Calculated properties

When the (001) surface plane of Ba-Mg-In compound Ba₂Mg₃In₅ [P4̄m2, No. 115] (In termination above 2 Mg and, on the other side, Ba termination above In) is calculated with r²SCAN, the mean surface energy γ is 0.81 J/m^2 and the mean tensile surface stress averaged over in-plane directions is -0.1 N/m.
We ran r²SCAN on the (100) surface plane of Ti-W compound TiW₃ [Fm3̄m, No. 225] (2 W termination above TiW and, on the other side, TiW termination above 2 W) and found that its mean surface energy γ is 3.73 J/m^2 and its mean tensile surface stress averaged over in-plane directions is 1.5 N/m.
When the (011̄2) surface plane of Sr-Ag compound Sr₃Ag₂ [R3̄, No. 148] (Sr termination above Ag and, on the other side, Ag termination above Sr) is calculated with r²SCAN, the mean surface energy γ is 0.53 J/m^2 and the mean tensile surface stress averaged over in-plane directions is 0.2 N/m.
When the (001) surface plane of Ba-Pt-Al compound Ba₃Pt₄Al₄ [Cmcm, No. 63] (Pt termination above 2 Ba and, on the other side, Al termination above BaPt₂Al₂) is calculated with r²SCAN, the mean surface energy γ is 0.87 J/m^2 and the mean tensile surface stress averaged over in-plane directions is 0.3 N/m.
We ran r²SCAN on the (001) surface plane of Hf-Zr-Au compound HfZrAu [I4mm, No. 107] (a half-occupied layer of Au termination above Zr and, on the other side, a half-occupied layer of Au termination above Hf) and found that its mean surface energy γ is 1.56 J/m^2 and its mean tensile surface stress averaged over in-plane directions is 2.3 N/m.
We ran r²SCAN on the (0001) surface plane of In-Bi compound In₅Bi [R32, No. 155] (3 In termination above In and, on the other side, In termination above Bi) and found that its mean surface energy γ is 0.29 J/m^2 and its mean tensile surface stress averaged over in-plane directions is 0.8 N/m.
When the (010) surface of Mn2Fe3Ga3 [Pmmm] (ending in Fe2Ga2 over Mn2FeGa and, on the other side, ending in Mn2FeGa over Fe2Ga2) is calculated with r²SCAN, the mean surface energy γ is 1.67 J/m^2 and the mean tensile surface stress averaged over in-plane directions is 2.1 N/m.
We ran r²SCAN on the (0001) surface plane of Nb₁₀Si₇ (niobium silicide) [P3̄1m, No. 162] (Nb₂Si termination above 3 Si and, on the other side, 3 Si termination above 3 Nb) and found that its mean surface energy γ is 2.23 J/m^2 and its mean tensile surface stress averaged over in-plane directions is 3.2 N/m.